Si dangling bond (backed by two N and one O) near the interface of SiO2 on Si3N4, 0.7 Å into the amorphous Si3N4 from interface 2, Fermi level at the VBM of amorphous Si3N4, against H2 molecules; DFT (r2SCAN) (remark: one site in one model; its depth differs with its charge; not checked against measurements); formation energy from the H-passivated site (charge +1): 0.48 eV
a Si dangling bond (backed by two Si and one O) near the interface of Al-doped HfO2/SiO2 on Si(001), 0.5 Å into the Si from interface 4, the lower (001) face of Si against SiO2, Fermi level at the VBM of Si, against H2 molecules; hybrid DFT (HSE06) (remark: one site in one model; not checked against measurements); formation energy from the H-passivated site (charge +1): 1.11 eV; formation energy from the H-passivated site (charge 0): 1.38 eV; formation energy from the H-passivated site (charge -1): 2.51 eV
an N dangling bond (backed by three Ga) near the interface of Si3N4 on the polar faces of GaN, 1.0 Å into the GaN from interface 2, the N face, (000-1), of GaN against Si3N4, Fermi level at the VBM of GaN, against H2 molecules; hybrid DFT (HSE06) (remark: one site in one model; a nearby site is lower; a lower state of another sort isn't counted; not checked against measurements); formation energy from the H-passivated site (charge 0): 2.01 eV
SiO2 on Si(001), model 3, Si dangling bond (backed by three Si, a centre of the Pb family) near the interface, 0.9 Å deep in the Si from interface 1, EF = Ev(Si), H2-molecule reservoir; DFT (r2SCAN) (remark: one site in one model; not checked against measurements); formation energy from the H-passivated site (charge +1): 1.26 eV; formation energy from the H-passivated site (charge 0): 1.11 eV; formation energy from the H-passivated site (charge -1): 1.70 eV
C₃-back-bonded Si dangling bond near the polar-face interfaces of nitrided SiO2 with 4H-SiC, 0.7 Å into the 4H-SiC from interface 1, the Si face, (0001), of 4H-SiC against nitrided SiO2, Fermi level at the VBM of 4H-SiC, against H2 molecules; HISS (remark: one site in one model; not checked against measurements); formation energy from the H-passivated site (charge +1): -0.15 eV; formation energy from the H-passivated site (charge 0): 1.66 eV; formation energy from the H-passivated site (charge -1): 4.97 eV
near-interface O dangling bond back-bonded to three Hf for amorphous HfO2 on monolayer MoS2, 2.0 Å into the amorphous HfO2 from interface 1, Fermi level at the VBM of monolayer MoS2, against H2 molecules; HISS (remark: one site in one model; the carrier is trapped on other atoms nearby; not checked against measurements); formation energy from the H-passivated site (charge 0): 2.41 eV
O dangling bond (one Si back-bond) near the a-SiO2/1L-MoS2 interface, 0.5 Å into the amorphous SiO2 from interface 1, Fermi level at the VBM of monolayer MoS2, against H2 molecules; HISS (remark: one site in one model; not checked against measurements); formation energy from the H-passivated site (charge -1): 3.87 eV
•Ga≡N3 defect near the Al2O3/Al0.25Ga0.75N(0001) interface, Al2O3/Ga-polar Al0.25Ga0.75N(0001) interface 1, 0.8 Å away on the Al0.25Ga0.75N side, EF = EV(Al0.25Ga0.75N), relative to H2 molecules; HISS (remark: one site in one model; not checked against measurements); formation energy from the H-passivated site (charge +1): -2.39 eV; formation energy from the H-passivated site (charge 0): 1.09 eV; formation energy from the H-passivated site (charge -1): 5.09 eV
SiO2 on Si0.5Ge0.5(001) coherently strained to Si, Si dangling bond (backed by two Si and one Ge, a model of the Pb1 centre) near the interface, 1.0 Å into the Si0.5Ge0.5 from interface 1, Fermi level at the VBM of Si0.5Ge0.5, against H2 molecules; DFT (r2SCAN) (remark: one site in one model; not checked against measurements); formation energy from the H-passivated site (charge 0): 0.99 eV; formation energy from the H-passivated site (charge -1): 1.30 eV
threefold-coordinated N with a dangling bond (bonded to two Ga and one Al) near Si3N4/Al0.25Ga0.75N interfaces on polar Al0.25Ga0.75N faces, Si3N4/N-polar Al0.25Ga0.75N(000-1) interface 2, 1.0 Å away on the Al0.25Ga0.75N side, EF = EV(Al0.25Ga0.75N), relative to H2 molecules; DFT (r2SCAN) (remark: one site in one model; the defect moves or rebonds away from this site; not checked against measurements); formation energy from the H-passivated site (charge -1): 2.40 eV
a Si dangling bond (backed by two Ge and one Si) near the interface of HfO2/SiO2 on Si0.75Ge0.25(001) strained to Si, 0.6 Å into the Si0.75Ge0.25 from interface 4, the lower (001) face of Si0.75Ge0.25 against SiO2, Fermi level at the VBM of Si0.75Ge0.25, against H2 molecules; HISS (remark: one site in one model; not checked against measurements); formation energy from the H-passivated site (charge +1): 1.38 eV; formation energy from the H-passivated site (charge 0): 1.14 eV; formation energy from the H-passivated site (charge -1): 1.94 eV
a C dangling bond (backed by three Si) near the interface of Al2O3 on 4H-SiC(0001), 1.0 Å into the 4H-SiC from interface 2, the C face, (000-1), of 4H-SiC against Al2O3, Fermi level at the VBM of 4H-SiC, against H2 molecules; HISS (remark: one site in one model; not checked against measurements); formation energy from the H-passivated site (charge +1): 2.19 eV; formation energy from the H-passivated site (charge 0): 2.04 eV; formation energy from the H-passivated site (charge -1): 3.86 eV
Si4O5N2 on Si(001), Si dangling bond (backed by three Si, a centre of the Pb family) near the interface, 0.9 Å into the Si from interface 1, Fermi level at the VBM of Si, against H2 molecules; hybrid DFT (HSE06) (remark: one site in one model; not checked against measurements); formation energy from the H-passivated site (charge +1): 1.09 eV; formation energy from the H-passivated site (charge 0): 0.93 eV; formation energy from the H-passivated site (charge -1): 2.01 eV
threefold-coordinated Ge with two Si and one Ge neighbours and an unpaired dangling bond, near SiO2 on relaxed Si0.75Ge0.25(001), 0.9 Å into the Si0.75Ge0.25 from interface 1, Fermi level at the VBM of Si0.75Ge0.25, against H2 molecules; DFT (r2SCAN) (remark: one site in one model; not checked against measurements); formation energy from the H-passivated site (charge 0): 0.97 eV; formation energy from the H-passivated site (charge -1): 1.23 eV
Ge DB backed by three O atoms near the Ge(001)/GeO2 interface, 3.6 Å from interface 2 on the amorphous GeO2 side, EF at the valence-band top of Ge, relative to molecular H2; HISS (remark: one site in one model; not converged with the cell's size; not checked against measurements); formation energy from the H-passivated site (charge +1): 1.30 eV
N DB with three Ga back bonds near the Al2SiO5/(0001) GaN interface, Al2SiO5/N-polar GaN(000-1) interface 2, 1.2 Å away on the GaN side, EF = EV(GaN), relative to H2 molecules; DFT (r2SCAN) (remark: one site in one model; not checked against measurements); formation energy from the H-passivated site (charge 0): 2.47 eV; formation energy from the H-passivated site (charge -1): 3.31 eV
unsaturated As bond with As, Ga and In back-bonds, one each, near the interface of Al2O3 on As-terminated In0.5Ga0.5As(001), 0.9 Å into the In0.5Ga0.5As from interface 1, the upper As-terminated (001) face of In0.5Ga0.5As against Al2O3, Fermi level at the VBM of In0.5Ga0.5As, against H2 molecules; HISS (remark: one site in one model; the carrier is trapped on other atoms nearby; not checked against measurements); formation energy from the H-passivated site (charge 0): 0.66 eV
near-interface Si dangling bond with three Si back-bonds at HfO2/Si(001), 0.6 Å into the Si from interface 1, the upper (001) face of Si against HfO2, Fermi level at the VBM of Si, against H2 molecules; HISS (remark: one site in one model; a nearby site is lower; a lower state of another sort isn't counted; not checked against measurements); formation energy from the H-passivated site (charge +1): 0.92 eV